{"formula": "YAgCuCd", "sg": "F-43m", "xc": "rSCAN", "formation energy from the elements [eV atom⁻¹]": -0.24}
{"formula": "NiCo2NbSi5", "sg": "No. 156", "xc": "r²SCAN+rVV10", "remark": "doubtful: it includes the strain energy of another functional's geometry", "formation energy from the elements [eV atom⁻¹]": -0.44}
{"formula": "GeSi9C2", "sg": "P3m1", "xc": "rMS-RPBEl", "remark": "doubtful: it includes the strain energy of another functional's geometry", "formation energy from the elements [eV atom⁻¹]": 0.58}
{"formula": "ordered In0.75Ga0.25Te", "sg": "No. 47", "xc": "r2SCAN", "formation energy from the elements [eV atom⁻¹]": -0.34}
{"formula": "AlVTi", "sg": "No. 107", "xc": "r2SCAN", "remark": "doubtful", "formation energy from the elements [eV atom⁻¹]": -0.26}
{"formula": "ZnPt6Nb", "sg": "No. 65", "xc": "PET-OMat-S (machine-learned potential)", "formation energy from the elements [eV atom⁻¹]": -0.53}
{"formula": "ordered NbTe1.25S0.75", "sg": "No. 8", "xc": "optB88-vdW", "remark": "doubtful: it includes the strain energy of another functional's geometry", "formation energy from the elements [eV atom⁻¹]": -0.78}
{"formula": "ZnRhSr2N", "sg": "No. 123", "xc": "MACE-MPA-0 (machine-learned potential)", "formation energy from the elements [eV atom⁻¹]": -0.38}
{"formula": "SnInAg", "sg": "No. 216", "xc": "r2SCAN", "formation energy from the elements [eV atom⁻¹]": 0.02}
{"formula": "MnIrZn4", "sg": "C2/m", "xc": "r2SCAN", "formation energy from the elements [eV atom⁻¹]": -0.24}
{"formula": "Nb2CSe2", "sg": "No. 164", "xc": "MACE-MPA-0 (machine-learned potential)", "remark": "doubtful: it includes the strain energy of another functional's geometry", "formation energy from the elements [eV atom⁻¹]": -0.77}
{"formula": "Ni4Pt4RuFe", "sg": "No. 99", "xc": "PET-OMat-S (machine-learned potential)", "formation energy from the elements [eV atom⁻¹]": -0.05}